## ZrAs (Fm-3m)
DFT (PBE) results
lattice parameter along the a axis: 5.464 Å
mass density: 6.766 g cm⁻³
mean nearest-neighbor separation: 2.732 Å
measured: a = 5.434 Å (B1)

## SnWO5 (Pmn21), -3% biaxial strain in the (010) plane
DFT (r2SCAN) results
⟨σ_∥⟩ (tension positive): -14.29 GPa

## ordered Sc0.8Al0.2N (Immm)
HSE03 results
calculated direct band gap: 1.655 eV

## GeSi2O6 (C2)
MACE-MPA-0 (machine-learned potential) results
volume: 14 Å³ per atom

## Zn4Mg2S5Se (P3m1)
PET-OMat-S (machine-learned potential) results
bulk elastic modulus: 60 GPa

## SiGe (Pm)
DFT (PBEsol) results
E_f: 0.0 eV per atom

## Sn2ZnNiO6 (R3)
DFT (r2SCAN) results
largest single-site spin moment (m_max): 1.690 Bohr magnetons

## YCN (C2/m)
MACE-MPA-0 (machine-learned potential) results
E_f: -0.6 eV per atom

## AgO (P4_2/mmc), +1.6% biaxial strain in (001), no Poisson relaxation
DFT (PBEsol) results
mean nearest-neighbor separation: 2.136 Å
shortest O–X distance (X in the first shell): 2.136 Å
distance from O to its farthest first-shell neighbor: 2.136 Å

## Al3Ag (P4/mmm), (001) biaxial strain, ε = -3%
DFT (LDA) results
remark: without LO-TO splitting
highest-frequency Γ mode without LO–TO splitting: 315 cm⁻¹

## Ga2SrAs2 (P2_1/c)
DFT (PBEsol) results
shortest Sr–X distance (X in the first shell): 3.132 Å
distance from Sr to its farthest first-shell neighbor: 3.934 Å

## YScAlN3 (Imm2)
BLYP results
remark: doubtful
average electron effective mass: 0.34 m0